Crystal & Space group & Functional & Result \\
\hline
triclinic C$_{15}$H$_{15}$N$_{3}$OS & P$\bar{1}$ & r2SCAN+rVV10 & mean Bader charge on carbon atoms 0.14 e; mean Bader charge on hydrogen atoms 0.15 e; mean Bader charge on oxygen atoms -1.21 e; mean Bader charge on nitrogen atoms -1.00 e; mean Bader charge on sulfur atoms -0.07 e \\
rhombohedral PbInRh$_{3}$S$_{2}$ & R$\bar{3}$m & DFT-r2SCAN & mean Bader charge on rhodium atoms -0.12 e; mean Bader charge on indium atoms 0.82 e; mean Bader charge on lead atoms 0.72 e; mean Bader charge on sulfur atoms -0.59 e \\
Ca4AgAu3 & Pmm2 & DFT-r2SCAN & mean Bader charge on calcium atoms 1.39 e; mean Bader charge on silver atoms -1.16 e; mean Bader charge on gold atoms -1.47 e \\
triclinic In$_{2}$ZnTe$_{2}$S$_{2}$ & P1 & r2SCAN+rVV10 & mean Bader charge on zinc atoms 0.77 e; mean Bader charge on indium atoms 1.07 e; mean Bader charge on tellurium atoms -0.53 e; mean Bader charge on sulfur atoms -0.92 e \\
triclinic C$_{12}$H$_{20}$N$_{4}$O$_{12}$P$_{4}$ & P$\bar{1}$ & r2SCAN+rVV10 & mean Bader charge on carbon atoms 0.22 e; mean Bader charge on hydrogen atoms 0.29 e; mean Bader charge on phosphorus atoms 3.85 e; mean Bader charge on oxygen atoms -1.56 e; mean Bader charge on nitrogen atoms -1.28 e \\
cubic AlGaMg & F$\bar{4}$3m & DFT-r2SCAN & mean Bader charge on magnesium atoms 1.57 e; mean Bader charge on gallium atoms -2.50 e; mean Bader charge on aluminum atoms 0.93 e \\
TcH3C2O2Cl2 & P-1 & r2SCAN+rVV10 & mean Bader charge on technetium atoms 1.50 e; mean Bader charge on hydrogen atoms 0.09 e; mean Bader charge on carbon atoms 0.79 e; mean Bader charge on oxygen atoms -1.18 e; mean Bader charge on chlorine atoms -0.49 e \\
Zr3MnCo7Ir & R3m & DFT-r2SCAN & mean Bader charge on zirconium atoms 1.50 e; mean Bader charge on manganese atoms 0.57 e; mean Bader charge on cobalt atoms -0.51 e; mean Bader charge on iridium atoms -1.51 e \\
Tb2CuB8O16 & P21/c & r2SCAN+U & mean Bader charge on terbium atoms 2.32 e; mean Bader charge on copper atoms 1.30 e; mean Bader charge on boron atoms 2.44 e; mean Bader charge on oxygen atoms -1.59 e \\
rhombohedral LaCaSbTe & R3m & r2SCAN+rVV10 & mean Bader charge on calcium atoms 1.45 e; mean Bader charge on lanthanum atoms 1.65 e; mean Bader charge on antimony atoms -1.73 e; mean Bader charge on tellurium atoms -1.38 e \\
monoclinic Sb$_{2}$As & C2/m & r2SCAN+rVV10 & mean Bader charge on antimony atoms 0.18 e; mean Bader charge on arsenic atoms -0.37 e \\
trigonal Bi$_{2}$PtRh & P$\bar{3}$m1 & DFT-r2SCAN & mean Bader charge on rhodium atoms -0.44 e; mean Bader charge on platinum atoms -0.75 e; mean Bader charge on bismuth atoms 0.59 e \\